At the HSEsol level, ScInN2 in C2/m shows a calculated band gap Eg of 2.54 eV.
According to GGA-PBE, ordered Sn₀.₅Ge₀.₅Te in P4/mmm ((001) plane strained biaxially by +3%, remaining dimensions unchanged) has a calculated band gap Eg of 0.00 eV.
According to GGA-PBEsol, CoRh in P-6m2 (at the lattice parameters of CoFe) has a calculated band gap Eg of 0.00 eV.
According to HSE, ZrPdSe₄ in P2/m has a calculated band gap Eg of 0.00 eV.
At the PBE0@PBE level, alpha-GeTe shows a calculated band gap Eg of 1.35 eV. Measurements on it find an optical gap of 0.5 eV.
At the r2SCAN+D3(BJ) level, LiBaBi in P-62m (ε = +2% along [0001], all other strain components zero) shows a calculated band gap Eg of 0.98 eV.
According to HSE06@PBE, InNbC₂ in P6₃mc (ε_biax = -1.2% in the (11-20) plane) has a calculated band gap Eg of 1.11 eV.
At the HSEsol level, ordered Sn₀.₅Ge₂.₅N₄ in Pm ((001) plane strained biaxially by -3.6%, remaining dimensions unchanged) shows a calculated band gap Eg of 3.34 eV.
At the PBE0@PBE level, SnSi₂O₆ in C2 (ε_biax = +1.6% in the (001) plane) shows a calculated band gap Eg of 5.98 eV.
At the r²SCAN level, ScTaB2 in Pmn21 (+1.5% uniaxial strain along [010]) shows a calculated band gap Eg of 0.00 eV.
At the HSEsol level, a sheet of BiSbSTe2 shows a calculated band gap Eg of 1.15 eV.
At the HSE06@PBE level, W3MoO12 in P4 (+1.5% biaxial strain in the (001) plane, other dimensions held) shows a calculated band gap Eg of 1.77 eV.
According to PW91, TiZrS4 in P-3m1 (+1.2% biaxial strain in the (0001) plane) has a calculated band gap Eg of 0.25 eV.
At the SCAN level, ordered Ge₀.₈Si₀.₂ in C2/m (ε_biax = +1.6% in the (100) plane) (remark: doubtful: the gap is so narrow that the bands may be crossed or inverted) shows a calculated band gap Eg of 0.11 eV. Measurements on unstrained Ge0.8Si0.2 (alloy, Fd-3m) find a band gap of 0.86 eV (single crystal).
At the GW (G₀W₀@LDA) level, KNbO₃ in Amm2 (-2% strain applied along the [100] axis) shows a calculated band gap Eg of 4.04 eV.
According to HSE06@PBE, ordered Sn₀.₀₆₂₅Ge₀.₀₆₂₅Si₀.₈₇₅ in P-42m has a calculated band gap Eg of 0.87 eV.
At the HSE level, chalcopyrite CuAlTe₂ (+2.4% strain applied along the [110] axis) shows a calculated band gap Eg of 1.87 eV. In the lab, unstrained CuAlTe2 (chalcopyrite, I-42d) shows a band gap of 2.06 eV (300 K).
According to PW91, Cu₃AuBr₄ in I4/mmm has a calculated band gap Eg of 0.00 eV.
According to HSE06@PBE, SiO₂ in C222₁ (+3% strain applied along the [001] axis) has a calculated band gap Eg of 7.39 eV. When unstrained SiO2 (amorphous, fused silica) is measured, the band gap is 8.9 eV.
At the HSE06@PBE level, ZrOS in P-4m2 shows a calculated band gap Eg of 2.86 eV.
According to rVV10, Mg₃Zn₂CdO₆ in Pm (-2.4% strain applied along the [010] axis) has a calculated band gap Eg of 1.06 eV.
At the GW (G₀W₀@PBE) level, GaN (at the lattice parameters of AlN) shows a calculated band gap Eg of 3.48 eV. Experiment gives unstrained GaN (2H, P63mc) a band gap of 3.4 eV.
According to r²SCAN, HfTa₂Nb₃C₆ in Cm (ε_biax = -1.5% in the (100) plane) has a calculated band gap Eg of 0.00 eV.
According to HSE06@PBE, CdBeSSe in P3m1 has a calculated band gap Eg of 1.86 eV.